With HSE, we obtain for Al on Hf's site in monoclinic HfO2 (P21/c) (charge -1) a smallest eigenvalue of the on-site force-constant matrix of Al of 10.0 eV/Å², an on-site force constant of Al along the intermediate principal axis of 11.7 eV/Å² and an on-site force constant of Al along the stiffest direction of 16.4 eV/Å². With harmonic transition-state theory on optB88-vdW//rev-vdW-DF2, we obtain for H₂_ads + F_ads -> HF_ads + H_ads on Ti₅Si₃(0001) (mixed Si/Ti-terminated) (remark: the same calculation in rev-vdW-DF2 missed its lab check on barriers; the program warned about an electronic state; a much lower path may exist) a log10 of the forward rate constant in site⁻¹ s⁻¹ at 200 °C and unit coverages of -17.2, a log10 of the forward rate constant in site⁻¹ s⁻¹ at 300 °C and unit coverages of -12.1, a log10 of the forward rate constant in site⁻¹ s⁻¹ at 400 °C and unit coverages of -8.4 and a log10 kb (s⁻¹ per site, unit coverages) at 300 °C of -1.8. With harmonic transition-state theory on r2SCAN+rVV10//rev-vdW-DF2, we obtain for the reaction CH₃N(CH₂)CHCN(CH₃)CH₃* + O* → CH₃N(CH)CHCN(CH₃)CH₃* + OH* on the Co(0001) surface (remark: the same calculation in rev-vdW-DF2 missed its lab check on barriers; its magnetic state may differ from rev-vdW-DF2's) a log10 of the forward rate constant in site⁻¹ s⁻¹ at 200 °C and unit coverages of 1.4, a log10 of the forward rate constant in site⁻¹ s⁻¹ at 300 °C and unit coverages of 3.4, a log10 of the forward rate constant in site⁻¹ s⁻¹ at 400 °C and unit coverages of 4.8 and a log10 kb (s⁻¹ per site, unit coverages) at 300 °C of 3.4. Calculations on the reaction Mg-O-H* + HfCl4 → Mg-O-HfCl3* + HCl (next cycle's ligand exchange; following O-H* + MgCp2 → O-Mg(C5H5)* + CpH and then O-Mg(C5H5)* + H2O → O-Mg(OH)* + CpH; the grafted Mg is bonded to two O and one OH of the surface) on α-cristobalite SiO2(101) with 4.9 single silanols per nm² (1.63 nm² cell) with r2SCAN+rVV10 (remark: this method missed its lab check on barriers; other bonds change too; the reference surface relaxed to a lower form) yield an activation barrier from the adsorbed state of 1.91 eV, an ETS relative to separated reactants of -0.34 eV, a reverse reaction barrier relative to the adsorbed product state of 0.27 eV and a maximum uphill energy along the full pathway through desorption, from any state to any later one of 2.15 eV. Calculations on a surface Ru atom (bonded to H and 9 Ru; level with the adsorbate-free surface's top heavy atom) beside reacted GaEt3 (split into C2H5Ga (on Ru) and 2 × C2H5 (on Ru)) on clean Ru(0001) (adsorbed at a surface density of 0.99 × 10¹⁴ per cm²) with r2SCAN ΔSCF on r2SCAN+rVV10 geometries (remark: its lab check passed, but had no case like this; other products may be lower) yield an EB(Ru 3d5/2) (EF = 0, calibrated to one experimental line) of 279.74 eV, a XPS chemical shift of Ru 3d5/2 from the substrate component of -0.26 eV, a Ru 3d5/2 initial-state shift vs. the substrate line of -0.22 eV and a final-state component of the Ru 3d5/2 CLS (referenced to the substrate line) of -0.04 eV. Calculations on adsorbed Si₂H₆ on Ir(111) with preadsorbed F at 11.6 atoms/nm² (lateral cell area: 1.03 nm²) with r2SCAN+rVV10//rev-vdW-DF2 (remark: the same calculation in rev-vdW-DF2 missed its lab check on clean surfaces; a pose with a barely broken bond is lower; an adsorbate has partly split; an adsorbed state may be short-lived; it may split as it lands) yield an E_ads (negative if bound) of -4.22 eV. With LAK with a full core hole on r2SCAN geometries, we obtain for an O atom (neighbours Zn at 1.85 Å (which has 4 O), Ga at 1.85 Å (4 O), Ga at 1.88 Å (4 O)) in amorphous mixed oxide of indium, gallium and zinc in the atomic proportions 1:3:2 (sample 4, generated by quenching, no defect introduced, smeared by 1 eV, energy axis anchored to the peak position measured for ZnO) (remark: such values missed their lab check; a learned potential made the glass) a rising-edge energy at 0.25 Mb in the O K-edge absorption spectrum of 532.78 eV, a center of gravity of the O K-edge absorption from 528 to 548 eV of 538.85 eV, an O K-edge XAS peak position (1st of 2 peaks) of 535.0 eV and an absorption peak position E_peak at the O K edge (peak 2 of 2) of 547.2 eV. Calculations on S substituting for O in rutile GeO₂ (charge-neutral) with GGA-PBEsol yield a smallest eigenvalue of the on-site force-constant matrix of S of 6.2 eV/Å², an on-site force constant of S along the intermediate principal axis of 24.1 eV/Å² and an on-site force constant of S along the stiffest direction of 38.4 eV/Å². With r2SCAN ΔSCF, we obtain for N on Si's site next to S on Si's site in diamond cubic Si (Fd-3m) (charge +1, atom: S with 3 Si at 2.31 Å, part of the defect) (remark: such values missed their lab check, which had only other elements; one k-point can split like atoms by about 0.3 eV) an initial-state component of the S 2p XPS chemical shift, referenced to sulfur substituting for silicon in the 0 charge state of 0.09 eV. With ωB97M-V//ωB97X-D3(BJ), we obtain for the gas-phase dissociation Ga(Me-amd)⁻ (rearranged) → Ga + Me-amd⁻ (Me-amd: N,N'-dimethylacetamidinato) (remark: not checked against measurements; the ion is at best metastable; a dipole-bound anion wouldn't show in this basis) a ΔE of dissociation at 0 K of 1.66 eV. With HSE06 on r2SCAN geometries, we obtain for an In atom (with a share of the trapped electrons; neighbours O at 2.13, 2.14, 2.17 and 2.20 Å; nearest metal Zn at 2.68 Å; 2.29 Å from the defect) at an O vacancy (charge 0; the missing O was bonded to 1 In and 4 Zn; nearest metals Zn at 1.7 Å, Zn at 1.7 Å, In at 2.3 Å, Zn at 2.3 Å and Zn at 2.4 Å) in amorphous indium zinc oxide with an atomic In:Zn ratio of 1:5 (remark: such values missed their lab check, which had only other elements; a learned potential made the glass; it may ionize in a larger cell) a ¹¹⁵In quadrupolar coupling constant C_Q of 138 MHz and a quadrupolar asymmetry parameter ηQ of 0.82. With HSE06 on r2SCAN geometries, we obtain for an O atom (bonded to 2 In and 1 Zn; 3.50 Å from the defect) at an O vacancy (charge +2; the missing O was bonded to 1 In, 2 Ga and 1 Zn; nearest metals Ga at 2.1 Å, In at 2.2 Å, Ga at 2.3 Å, Zn at 2.4 Å and Ga at 3.6 Å) in a-InGaZnO₄ (cooling rate 270 K/ps) (remark: such values missed their lab check; a learned potential made the glass) a nuclear quadrupole coupling constant C_Q of ¹⁷O of 5.70 MHz. Calculations on the decomposition of chemisorbed or physisorbed HN(CH₃)₂ to surface-bound N(CH₃)₂ and H on Hf/N-terminated HfN(100) with r2SCAN+rVV10//rev-vdW-DF2 (remark: the same calculation in rev-vdW-DF2 missed its lab check; the program warned about an electronic state) yield an ETS − EIS, with the adsorbed reactant as initial state of 0.96 eV and a TS energy vs. gas-phase reactant of -0.40 eV. With r2SCAN-D4//ωB97X-D3(BJ), we obtain for the gas-phase dissociative ionization e⁻ + BCl(NEtMe) → B(NEtMe) + Cl⁺ + 2 e⁻ (remark: not checked against measurements) a minimum energy thermochemically required for the reaction at 0 K of 17.17 eV. Calculations on gaseous CrO2Cl2 (name: dichlorodioxochromium) with binary-encounter-Bethe (BEB) theory on Hartree-Fock orbitals with an ωB97M-V threshold (remark: not checked against measurements; its ionization threshold is unsure; Hartree-Fock's electronic state may differ from DFT's) yield an ionization rate constant Kiz for Maxwellian electrons at Te = 2 eV of 8.1e-17 m³/s, an ionization rate constant Kiz for Maxwellian electrons at Te = 3 eV of 1e-15 m³/s, an ionization rate constant Kiz for Maxwellian electrons at Te = 5 eV of 9e-15 m³/s and an ionization rate constant Kiz for Maxwellian electrons at Te = 10 eV of 5.8e-14 m³/s. With ωB97M-V//ωB97X-D3(BJ), we obtain for gaseous YCl3(AsH3) (name: (arsine)trichloroyttrium) an Y 4d character of the added electron's orbital in the geometry-optimised anion of 35 %, an Y 5s character of the added electron's orbital in the geometry-optimised anion of 24 %, a H 1s character of the added electron's orbital in the geometry-optimised anion of 10 %, an As 4p character of the added electron's orbital in the geometry-optimised anion of 6 %, a residual weight of the relaxed anion's extra-electron orbital after projecting out the occupied free-atom shells of 23 % and a r_rms of the extra electron's orbital in the relaxed anion of 2.4 Å.